Calculated properties

A N-for-O substitution (N_O) in triclinic La2W2O9 (2i site at (0.49, 0.15, 0.72)) was studied in r²SCAN with HSE06 band edges (remark: further charges may be stable), where its charge-state transition level (3+/2+) referenced to the VBM equals 1.43 eV, its charge-state transition level (3+/2+) under the CBM equals 3.06 eV, its charge-state transition level (2+/1+) referenced to the VBM equals 1.62 eV, its charge-state transition level (2+/1+) under the CBM equals 2.87 eV, its charge-state transition level (1+/1−) referenced to the VBM equals 2.07 eV and its charge-state transition level (1+/1−) under the CBM equals 2.41 eV.
Within DFT-r2SCAN, Y3C4(100) (P4/mnc) (outermost layer Y3C3, subsurface 2 C, Y3C3, Y3C4, Y3C3, 2 C, Y3C3, Y3C3, 2 C, Y3C3, Y3C4, Y3C3, 2 C, Y3C3 and 2 Y) is found to have a workfunction of 2.74 eV.